According to r2SCAN on HSE06 geometries, a complex of N at the O position and an interstitial H atom in hexagonal La2O3 (charge -1, spin 1/2, on the O site with 6 La at a mean 2.73 Å, about C3v symmetry, nucleus: La with 6 O at 2.36 to 2.78 Å, 1 H at 2.38 Å and 1 N at 2.83 Å, 2.38 Å from the atom with the most spin, mean of 3 alike) (remark: hardly checked against measurements for such a metal; this charge is never the stable one; the orbital term is left out, and may be large; the isotropic part lacks core polarization) has an isotropic ¹³⁹La hyperfine coupling a of -10.1 MHz and an axial ¹³⁹La hyperfine coupling b (A∥ = a + 2b) of 4.90 MHz.